DFT results

At the r2SCAN, with a core hole level, SmTlPb2 in P4/mmm, no. 123 (element: Pb) shows a site-averaged lead 4f7/2 XPS binding energy calculated with a core hole of 136.60 eV and a site-to-site spread in Pb 4f7/2 binding energy (max − min) of 0.00 eV.